Calculated properties

MgZr₃Al (Cmcm) was studied in r²SCAN, where its energy of formation equals -0.2 eV per atom. Within r2SCAN+rVV10, RbAuThTe3 (Cmcm) is found to have an energy above hull of 0.0 meV/atom, a cohesive energy of 4.24 eV/atom, a density of 7.23 g/cm³ and a formation energy with spin-orbit coupling of -1.153 eV/atom. Ca₃Hf₂TaN₆ (C2/m) was studied in r²SCAN, where its unscreened plasma energy of free electrons equals 3.63 eV, its least unscreened plasma energy over polarisations equals 3.25 eV, its lowest plasmon equals 1.44 eV, its width of clear window above plasmon equals 1.06 eV, its sunlight absorbed by an opaque piece equals 64 % and its daylight through a 10 nm film equals 87 %. Within r²SCAN, YCuAg₂ (Cmcm) is found to have a mean Bader basin volume (Y) of 16.0 Å³, a mean Bader basin volume (Cu) of 15.4 Å³ and a mean Bader basin volume (Ag) of 22.1 Å³. Within r2SCAN+U shifted to the HSE06 gap, Zn₃Mn₂Ta₄O₁₆ (P1) is found to have an onset of direct absorption at 1 per μm of 3.24 eV, a computed onset above band gap of 0.09 eV, an onset of direct absorption at 10 per μm of 3.98 eV, a direct absorption at 589 nm of 0.00 per μm and an efficiency of an ideal solar cell 0.5 μm thick by direct absorption of 2.1 %. Within r2SCAN+rVV10, CoTeI (Pmmn) is found to have an electrons per atom (filled shells, Co 3d) of 7.9, a band centre from the Fermi level (filled shells, Co 3d) of -1.44 eV, an electrons per atom (filled shells, Te 5s) of 1.8, a band centre from the Fermi level (filled shells, Te 5s) of -11.53 eV, an electrons per atom (filled shells, Te 5p) of 4.1 and a band centre from the Fermi level (filled shells, Te 5p) of -3.42 eV. Within r²SCAN, CaMn4Sn6 (I-42m) is found to have an energy of formation of -0.1 eV per atom. Within HSE06, Sn(NH3)2F4 (P21/c) is found to have a computed band gap of 7.1 eV. Na3Mg2IrO6 (C2/m) was studied in r²SCAN, where its mean spins with what they induce (Ir) equals 2 μB. Within r²SCAN, MnRhGe (Pnma) is found to have a mean Bader basin volume (Mn) of 11.8 Å³, a mean Bader basin volume (Rh) of 17.9 Å³ and a mean Bader basin volume (Ge) of 15.0 Å³. La2C2Te (C2/c) was studied in r²SCAN, where its nearest neighbours (C–C) equals 1.31 Å, its nearest neighbours (La–C) equals 2.50 Å and its nearest neighbours (La–Te) equals 3.31 Å. TiRuCl₆ (P31m) was studied in r2SCAN+U+rVV10, where its nearest neighbours (Ti–Cl) equals 2.33 Å and its nearest neighbours (Ru–Cl) equals 2.37 Å.